Calculated properties

Compound; Case; Theory; Remark; CB edge position (K point) vs. top vacuum level [eV]; Layer 1 contribution to the CBM (layers counted from the bottom) [%]; Layer 2 contribution to the CBM (layers counted from the bottom) [%]; Layer 3 contribution to the CBM (layers counted from the bottom) [%]; Layer 4 contribution to the CBM (layers counted from the bottom) [%]; Layer 5 contribution to the CBM (layers counted from the bottom) [%]
5-layer stack of WS2 in AbA BcB CbC BcB CbC stacking; stacking sequence read from the bottom up, capital letters denote anions; HSE06 on r2SCAN+rVV10 geometries; not checked against measurements; -3.848; 100; 0.00; 0.00; 0.00; 0.00